DFT results

crystal; space group; theory; result
Tl2GeF6; P-3m1; DFT (r2SCAN); "n-type DOS effective mass 0.88 mₑ; effective conduction band density of states (300 K) 2.1e+19 per cm³; energy difference between the first and second conduction bands 1.68 eV; hole effective mass m_p* 2.2 mₑ; hole density-of-states effective mass 13 mₑ; effective density of states at the valence band edge at room temperature 1.2e+21 per cm³"
Au2AlSn; P21/m; DFT (r2SCAN); "d_NN(Au–Al) 2.57 Å; d_NN(Au–Sn) 2.81 Å"